Computed values

r²SCAN gives the neutral Ti_Sn defect in SnTiScN (P6_3mc, No. 186) (32-atom cell, μ_i = μ_i(pure element)) a formation enthalpy of 1.05 eV. r²SCAN predicts that the (100) surface of Hf2TiN3 (P21/m) (16.2 Å film) has a mean nearest-neighbor separation of 2.133 angstrom, a geometric slab thickness excluding atomic radii of 14.99 angstrom and a minimum atomic pair distance r_min of 1.952 angstrom. r2SCAN+D4 gives Sb4STe5 (Cm) a cell volume per atom of 31.9 Å³ per atom. PET-OMAD-S (machine-learned potential) gives a neutral Al vacancy in Pt2CuAl (Pmmm) (32-atom cell, from the pure elements) a formation enthalpy of 3.12 eV.